At the RPBE level, GB self-diffusion in hcp Ru (along the (11-23)[1-100] symmetric tilt GB) (remark: the same calculation in r2SCAN missed its lab check) shows a [1-100] diffusion activation energy, migration plus any defect formation of 2.26 eV, a [11-2-2] diffusion activation energy, migration plus any defect formation of 2.26 eV and an activation energy difference relative to bulk diffusion, along the easiest direction of -2.65 eV.